{"compound": "AlB4N3P2", "space_group": "Cm", "system": "neutral aluminum-on-phosphorus antisite (4-fold site), 30-site supercell", "method": "optB88-vdW", "electronic density of states near the Fermi level (within about 0.4 eV) [states/eV per atom]": 0.039}
{"compound": "hcp metallic silver(0001) slab", "system": "11.8 Å thick layer", "method": "r2SCAN meta-GGA", "electronic density of states near the Fermi level (within about 0.2 eV) [states/eV per atom]": 0.278}
{"compound": "Na2Li4MnCl8", "space_group": "I4/mmm", "method": "DFT (PBE)", "cell volume per atom [Å³ per atom]": 21}
{"compound": "BaCo2As2", "space_group": "I4/mmm", "system": "(101) surface, 11.1 Å film", "method": "DFT (PBEsol)", "avg. NN distance r_NN [Å]": 2.455, "height difference between the highest and lowest nuclei in the film [Å]": 10.04, "closest atom–atom distance [Å]": 2.207}
{"compound": "SnSi13", "space_group": "R3", "method": "r2SCAN meta-GGA", "lattice parameter along the a axis [Å]": 10.32, "cell parameter along the c axis [Å]": 9.560}
{"compound": "FeCo2Ni(110) slab", "space_group": "P4/mmm", "system": "3.5 Å thick layer", "method": "DFT-LDA", "calculated E_gap [eV]": 0.0}
{"compound": "MgHfO3", "space_group": "R3c", "system": "neutral O vacancy, 40-atom cell, from the pure elements", "method": "PW91", "remark": "doubtful: it includes the strain energy of another functional's geometry", "formation energy [eV]": 6.9}
{"compound": "CoNi2Si6(10-10) slab", "space_group": "P-3m1", "system": "13.0 Å thick layer", "method": "DFT (PBEsol)", "E_vac − E_F [eV]": 4.8}
{"compound": "K5Ba2Sb3", "space_group": "I4/mmm", "method": "PBE+D4", "average electron effective mass [m_0]": 0.17}
{"compound": "Zr2CN", "space_group": "R-3m", "method": "WC", "electronic density of states near the Fermi level (within about 0.2 eV) [states/eV per atom]": 0.254, "Fermi-surface average of v_F [10⁵ m/s]": 8.098}
{"compound": "SnSSe", "space_group": "P3m1", "system": "neutral Se vacancy (site 2 of 2), 24-atom cell, from the pure elements", "method": "MACE-MPA-0+D3(BJ) (machine-learned potential)", "formation energy [eV]": 1.4}
{"compound": "zirconium orthogermanate (ZrGeO4)", "space_group": "I4_1/a", "system": "(001) surface, 7.9 Å thick layer", "method": "DFT (PBE)", "remark": "doubtful: it includes the strain energy of another functional's geometry", "surface energy γ [J/m²]": 0.8}